First-principles data

At the DFT-r2SCAN level, the (101̄1) surface of hexagonal ZrTi₆Sb₆ (P6/mmm, #191) (4.3 Å film) shows a work function of 4.4 eV.
According to DFT-r2SCAN, a neutral Au interstitial in Ca2Au3Zn6 (P31m) (33-atom cell) has a density of states within about 0.4 eV of the Fermi level of 0.369 states/eV per atom.
At the Stillinger-Weber (force field) level, rhombohedral ordered Cd₀.₆Hg₀.₂Zn₀.₂S (R3m, #160) shows a volume of 24 Å³/atom.
According to r2SCAN+D3(BJ)-ATM, In replacing Cd (site 4 of 4) in orthorhombic ordered Cd₀.₈Zn₀.₂S₀.₈Se₀.₂ (Imm2, #44) (1 in 12) has a substitution energy of 1.1 eV.
According to DFT-HSE06, Sc3Se (Cmcm) has a calculated band gap of 0.0 eV.
At the SOGGA11 level, neutral Xe at an interstitial site in hexagonal SrAg₂Al₃ (P6/mmm, #191) (36-atom cell, from the pure elements) (remark: doubtful: it includes the strain energy of another functional's geometry) shows a formation energy of 7.2 eV.
At the optB88-vdW level, monoclinic Hf₅C₄N (C2/m, #12) shows a density of states within about 0.4 eV of the Fermi level of 0.157 states/eV per atom.
According to HISS, the (010) surface of monoclinic RuRhTe₄ (P2₁/c, #14) (12.8 Å film) (remark: doubtful: it includes the strain energy of another functional's geometry) has a surface energy of 0.6 J/m2.
At the DFT-PBEsol level, the neutral Si vacancy (site 6 of 7) in monoclinic ordered Sn₀.₅Si₃.₅C (Cm, #8) (30-atom cell, from the pure elements) shows a formation energy of 2.3 eV.
According to DFT-r2SCAN, Co substituting for Ni in MgLaNi2Si2 (C2/m) (1 in 8) has a lattice constant a of 7.088 Å, a lattice constant b of 4.093 Å, a lattice constant c of 7.002 Å, a mean distance from the doped site to its 7 nearest neighbours of 2.434 Å and a change in volume per atom of -0.178 %.
According to DFT-r2SCAN, a neutral Ta vacancy in TaMo2Si6 (C222) (36-atom cell) has a mean outward shift of the defect site's first shell of neighbours of -0.081 Å and a largest shift of a host atom of 0.147 Å.
According to DFT-r2SCAN, C replacing N (next to 1 Al and 2 Si) in monoclinic SrAlSiN₃ (P2₁, #4) (1 in 24) has a net spin moment of the cell of 1 μB and a largest spin moment on one atom of 0.416 μB.
According to DFT-PBEsol, Ge replacing Al in A15 V₃Al (25% Ge) has a density of states within about 0.4 eV of the Fermi level of 1.421 states/eV per atom, a spin polarisation near the Fermi level of -4.76 %, a net spin moment of the cell of 2.541 μB and a largest spin moment on one atom of 0.159 μB.
At the BEEF-vdW level, Ge replacing Bi (site 2 of 2) in rhombohedral Bi₃Se₄ (R3̄m, #166) (1 in 12) (remark: doubtful: it includes the strain energy of another functional's geometry) shows a substitution energy of -0.1 eV.
According to DFT-r2SCAN, rhombohedral Ru₁₇PbB₁₈ (R3m, #160) has a lattice constant a of 8.736 Å and a lattice constant c of 16.97 Å.
At the DFT-r2SCAN level, Mn replacing Pd (site 2 of 2) in D024 TiPd₃ (1 in 36) shows a lattice constant a of 5.513 Å, a lattice constant c of 9.003 Å, a mean distance from the doped site to its 12 nearest neighbours of 2.759 Å and a change in volume per atom of 0.188 %.